Computed values

## half-Heusler PdSnTi
Boltzmann equation in r²SCAN results
fractional contribution of intermode tunnelling to κph at T = 300 K from the phonon Boltzmann equation in r2SCAN: 0.49 %
κph anisotropy ratio (max/min, 300 K, r2SCAN-BTE): 1.00
lattice contribution to the thermal conductivity along the least conducting axis at 300 K, calculated by solving the BTE with the r²SCAN functional: 14.55 W/m-K
average phonon broadening relative to mode frequency at 300 K from the BTE with the r2SCAN functional: 0.57 %
directionally averaged lattice thermal conductivity κL at 300 K from the r2SCAN phonon BTE: 14.55 W/m-K

## HfNTi (Pmn2_1, orthorhombic), (111) surface
r2SCAN meta-GGA results
surface energy per unit area: 2.24 J/m2

## O7Tb2V2 (Fd-3m, cubic)
r²SCAN+U results
density: 7.00 g/cm3
decomposition energy (negative if stable): 52 meV/atom

## MgO6ReSr2 (C2/m, monoclinic)
r2SCAN meta-GGA results
density: 6.54 g/cm3
decomposition energy (negative if stable): -32 meV/atom
cohesion energy: 5.68 eV per atom
electronic DOS g(EF): 0.33 per eV per atom

## ordered SnTe0.5Se0.5 (Pm, monoclinic)
r²SCAN+rVV10 results
net spin moment: 0.00 μB per atom

## β-Ge2Mo
r²SCAN, with independent particles results
Im(ñ) of the film at 365 nm: 3.62
n_film(365 nm): 3.58

## GaIrTi6 (Pm-3, cubic), (201) surface
DFT-LDA results
vacuum work function: 4.20 eV

## N2SnTi3 (P6_3/mmc, hexagonal)
anisotropic Eliashberg theory in PBEsol results
anisotropic Eliashberg Tc: 15.4 K

## Ni6Y3Zn5 (Immm, orthorhombic)
r2SCAN meta-GGA results
average volume per atom: 15.5 Å³/atom

## xenotime O4PTb
r2SCAN meta-GGA results
r2SCAN-BTE κl ∥ a at 300 K: 14.15 W/m-K
lattice thermal cond. κ_latt ∥ b (T = 300 K, r2SCAN, Boltzmann eq.): 14.15 W/m-K
c-axis phonon thermal conductivity κph at T = 300 K (Boltzmann transport equation, r²SCAN meta-GGA): 19.13 W/m-K
phonon mean-free-path at a normalised accumulated thermal conductivity of 0.5 at 300 K (Peierls–Boltzmann equation, r²SCAN): 73.1 nm
isotopically pure average lattice thermal conductivity at 300 K (r2SCAN, BTE): 15.83 W/m-K
four-phonon contribution to the total scattering rate of heat-carrying phonons at 300 K (BTE, r2SCAN): 5.0 %

## Hf4N3 (R-3m, rhombohedral)
r2SCAN meta-GGA results
density: 13.55 g/cm3
decomposition energy (negative if stable): 7 meV/atom
cohesion energy: 7.38 eV per atom
electronic DOS g(EF): 0.29 per eV per atom

## AuGaO2 (P63/mmc), (20-21) surface
r2SCAN meta-GGA results
remark: may be polar
surface energy per unit area: 1.03 J/m2

## Ge2I3La4 (P-3m1, trigonal)
rev-vdW-DF2 results
theoretical electronic band gap: 0.00 eV

## Nb2O6Sc (P4_2/mnm, tetragonal), element: O
r2SCAN meta-GGA results
avg. screening shift (O 1s): 0.56 eV

## Y4ZnGa3 (Im-3m)
r2SCAN meta-GGA results
formation energy from the elements: -0.60 eV per atom

## MnNaO6Si2 (C2/c, monoclinic)
r²SCAN+U results
MFP above which phonons contribute half of κL at 300 K from the Boltzmann transport equation with r²SCAN+U: 37.1 nm
four-phonon scattering fraction for heat-carrying modes at 300 K from the Boltzmann transport equation with r2SCAN+U: 9.3 %
proportion of r2SCAN+U κ_lat remaining with grain-boundary scattering in 50 nm grains at 300 K: 59.6 %

## Cu2GeTe3 (Imm2, orthorhombic)
r2SCAN meta-GGA results
T_vis (daylight, 200 nm thick film): 0.00 %
Q_LSP (−ε′/ε″) at 555 nm: 0.00
power reflection coefficient at 555 nm: 33 %
absolute reflectance anisotropy between polarizations at 555 nm: 12 points

## AgCuAl2S4 (I-4)
rev-vdW-DF2 results
density: 3.70 g/cm3
decomposition energy (negative if stable): 12 meV/atom

## OSSrZn (P6_3mc, hexagonal)
evGW0 results
theoretical electronic band gap: 4.60 eV

## chalcopyrite As2GeMg
Boltzmann equation in r²SCAN+rVV10 results
fractional contribution of intermode tunnelling to κph at T = 300 K from the phonon Boltzmann equation in r2SCAN: 1.03 %
κph anisotropy ratio (max/min, 300 K, r2SCAN-BTE): 1.12
lattice contribution to the thermal conductivity along the least conducting axis at 300 K, calculated by solving the BTE with the r²SCAN functional: 14.29 W/m-K
average phonon broadening relative to mode frequency at 300 K from the BTE with the r2SCAN functional: 0.64 %
directionally averaged lattice thermal conductivity κL at 300 K from the r2SCAN phonon BTE: 14.85 W/m-K

## Au8GeS6 (Pna2_1, orthorhombic), (010) surface
r2SCAN meta-GGA results
surface energy per unit area: 0.33 J/m2

## BaP4Te2 (Pnma, orthorhombic)
AMSET without the carriers' screening of phonons (r²SCAN's bands fitted to HSE06's, with spin-orbit coupling) results
fraction of electron scattering due to polar phonons in the pure crystal at 600 K: 96 %
AMSET n-type PF_best/PF_worst at 600 K and the optimal doping for the best axis: 2.8
peak n-type thermoelectric power factor S²σ at 600 K along the most favorable axis, from AMSET: 5.7 μW/(cm K²)
electrical conductivity at an electron concentration of 10¹⁹ cm⁻³ and 600 K (AMSET): 20 S/cm
electron drift mobility μ computed using AMSET at a carrier density of 10¹⁹ cm⁻³ and 600 K: 13 cm² V⁻¹ s⁻¹

## spinel MgS4Sc2
ensemble Monte Carlo (on r²SCAN's valleys corrected by HSE06) results
relative decrease in electron velocity between the peak-velocity field and twice that field: 19 %
peak drift velocity vp of electrons: 1.056 10⁷ cm/s
electric field to reach 90% of the maximum electron drift velocity: 280 kV/cm
MC-simulated electron mobility μn along the applied field: 83 cm² V⁻¹ s⁻¹
average carrier energy for electrons under a 100 kV/cm applied field: 0.056 eV
average electron velocity over the first 50 nm at 100 kV/cm: 0.54 10⁷ cm/s

## Sc5Se4Si (I4/m, tetragonal)
r2SCAN meta-GGA results
net spin moment: 0.00 μB per atom